Simulation summary

When a free-standing (111) film of 5 cation layers cut from polar orthorhombic (Pca21) HfO2 (polar axis c, with 4 × (O replaced by 2 F) on each face per 45 Å² cell) is calculated with one-shot HSE06 on r2SCAN+rVV10 orbitals and geometries (remark: not checked against measurements), the parent bulk phase energy with the monoclinic (P21/c) bulk set to zero is 71.9 meV per cation and the ionization potential change ΔI compared with the bare slab (bulk valence band top to vacuum level, both faces averaged) is 1.91 eV.